Relaxed structures from a DFT study of the aqueous cleavage of the Si-N bond of Si(NH2)(OH)2-NH2 (a cluster model of silicon nitride) by H2F3⁻; 3 further explicit waters

They can include metastable forms and fragments. Learned potentials proposed many of the starting structures.

The reactants' complex (3 F, 14 H, 2 N, 5 O and 1 Si atoms, charge -1, singlet), relaxed in B3LYP-D4 in a continuum of water:
25
pbc="F F F"
N -3.145 -1.444 0.972
Si -1.736 -0.607 0.602
O -0.489 -1.629 0.566
O -1.651 0.709 1.532
N -1.8 0.06 -1.123
F 1.776 -0.875 -0.23
F 0.766 3.348 -0.612
F 0.162 2.506 1.454
O 3.702 -2.618 -0.642
O 0.749 0.903 -1.892
O 2.24 0.75 1.857
H -3.999 -0.969 1.251
H -3.319 -2.388 0.634
H 0.428 -1.346 0.241
H -0.938 1.409 1.461
H -0.865 0.435 -1.447
H -2.069 -0.663 -1.802
H 0.483 2.985 0.333
H -2.484 0.821 -1.224
H 2.966 -1.967 -0.511
H 3.517 -3.03 -1.499
H 0.845 1.789 -1.487
H 1.237 0.281 -1.295
H 2.108 0.14 1.095
H 1.514 1.402 1.765

The products' complex (3 F, 14 H, 2 N, 5 O and 1 Si atoms, charge -1, singlet), relaxed in B3LYP-D4 in a continuum of water:
25
pbc="F F F"
N -0.521 -0.494 -3.657
Si -0.099 -0.297 -2.033
O -0.993 -1.259 -1.077
O 1.496 -0.507 -1.903
N 0.533 -1.563 1.603
F -0.429 1.226 -1.505
F -1.087 0.317 2.537
F 2.607 -0.491 0.339
O -0.229 2.354 1.154
O 2.549 1.977 1.303
O -2.734 -0.334 0.675
H 0.057 -0.106 -4.4
H -1.497 -0.553 -3.937
H -1.67 -0.873 -0.444
H 1.959 -0.478 -0.997
H 0 -2.011 0.848
H 0.782 -2.264 2.306
H -0.074 -0.81 2.035
H 1.406 -1.143 1.179
H -0.563 1.597 1.71
H -0.365 2.058 0.239
H 2.611 1.058 0.942
H 1.585 2.169 1.282
H -3.174 0.473 0.366
H -2.149 -0.044 1.437

An intermediate (3 F, 14 H, 2 N, 5 O and 1 Si atoms, charge -1, singlet), relaxed in B3LYP-D4 in a continuum of water:
25
pbc="F F F"
N 0.727 1.13 -1.037
Si -0.837 0.368 -1.031
O -1.1 -0.954 -0.046
O -2.154 0.98 -1.866
N -1.379 1.612 0.424
F -0.394 -0.674 -2.329
F -1.563 -0.709 2.586
F 0.041 0.872 2.959
O 1.905 -2.262 -2.147
O 2.106 0.205 1.301
O 1.264 -2.354 0.586
H 1.322 0.948 -1.844
H 0.804 2.112 -0.779
H -1.354 -0.829 0.896
H -2.266 0.602 -2.75
H -1.365 2.586 0.106
H -2.338 1.432 0.737
H -0.773 0.054 2.813
H -0.781 1.559 1.262
H 1.131 -1.71 -2.366
H 1.811 -2.376 -1.174
H 1.433 0.448 1.975
H 1.698 0.518 0.454
H 0.372 -2.025 0.34
H 1.69 -1.533 0.93

An intermediate (3 F, 14 H, 2 N, 5 O and 1 Si atoms, charge -1, singlet), relaxed in B3LYP-D4 in a continuum of water:
25
pbc="F F F"
N 1.953 -0.551 0.328
Si 0.412 -1.566 -0.41
O 1.426 -2.898 -0.306
O -0.52 -1.177 0.912
N 0.408 -0.467 -1.782
F -2.253 2.067 0.465
F 1.49 2.244 0.578
F -0.862 -2.496 -1.071
O -0.326 2.016 -1.006
O -0.364 1.225 2.222
O -3.16 -0.435 0.299
H 2.79 -0.673 -0.249
H 2.201 -0.901 1.258
H 1.019 -3.716 -0.624
H -0.34 -0.358 1.438
H -0.136 -0.786 -2.584
H -1.199 2.033 -0.404
H 1.803 0.472 0.424
H -2.298 -0.863 0.487
H -0.17 1.057 -1.333
H 0.484 2.182 -0.339
H -1.141 1.559 1.715
H 0.395 1.653 1.758
H 1.315 -0.144 -2.122
H -2.927 0.523 0.344

An intermediate (3 F, 14 H, 2 N, 5 O and 1 Si atoms, charge -1, singlet), relaxed in B3LYP-D4 in a continuum of water:
25
pbc="F F F"
N -1.605 1.469 1.525
Si 0.035 1.479 0.425
O 0.502 0.157 1.354
O -0.942 1.17 -0.891
N 0.357 3.091 0.906
F 1.509 1.415 -0.501
F -2.579 -1.252 0.965
F -1.193 -2.393 -0.497
O 2.434 -0.96 -1.593
O 1.345 -2.784 0.202
O -0.227 -0.931 -2.554
H -1.435 1.623 2.522
H -2.291 2.168 1.224
H 1.344 -0.239 1.092
H -0.595 0.546 -1.569
H -0.253 3.657 1.487
H 1.158 3.608 0.559
H -1.943 -1.762 0.3
H -2.05 0.545 1.426
H 2.137 -1.624 -0.927
H 2.227 -0.095 -1.186
H 0.387 -2.686 -0.025
H 1.56 -3.707 -0.002
H -0.619 -1.512 -1.86
H 0.739 -0.984 -2.382
